Calculated properties

| Formula | Symmetry | Case | Functional | Remark | ΔE_sub [eV] |
|---|---|---|---|---|---|
| MgCd₅Se₂Te₄ | P3m1, no. 156 | Sb_Te (site 3 of 4), substitution level 1/12 | DFT-PBEsol | - | 2.08 |
| CsNa₂Bi intermetallic | P3̄m1, no. 164 | Se_Bi, substitution level 1/8 | optB86b-vdW | doubtful: it includes the strain energy of another functional's geometry | -0.81 |
| ordered In₀.₅Al₀.₅O | R3̄m, no. 166 | Ti_Al, substitution level 1/7 | hybrid DFT (HSE06) | doubtful: it includes the strain energy of another functional's geometry | 0.02 |
| Ba₂SrTeO₆ | R3̄, no. 148 | Y_Ba, substitution level 1/8 | DFT-PBEsol | doubtful | 0.68 |
| CoPt3Ni2Si6 | P4mm | Fe substituting for Ni (site 1 of 2), 1 in 8 | hybrid DFT (HSE06) | - | 1.59 |
| Sc₃In₃Al₂N₈ (scandium indium aluminum nitride) | P3m1, no. 156 | Zn_Al (site 2 of 2), substitution level 1/4 | DFT (r2SCAN) | - | 4.63 |
| Ni2Ge | P63/mmc | Sb substituting for Ge, 1 in 12 | BEEF-vdW | - | 0.68 |
| WC-type NbN | P6̄m2, no. 187 | Cu_Nb, substitution level 1/18 | DFT-PBEsol | - | 3.91 |
| TaMoN (tantalum molybdenum nitride) | P4/nmm, no. 129 | Na_Ta, substitution level 1/8 | hybrid DFT (HSE06) | - | 2.21 |
| Cd₃Zn₃SeTe₅ | P1, no. 1 | Ag_Cd (site 2 of 3), substitution level 1/6 | PET-OMAD-S (machine-learned potential) | - | 1.01 |
| NaBiZr2O6 | R3 | S substituting for O (4-fold site), 1 in 18 | hybrid DFT (HSE06) | - | 2.76 |
| YRuCo2Ga4 | R-3m | Sn substituting for Ga (13-fold site), 1 in 16 | hybrid DFT (HSE06) | - | 0.75 |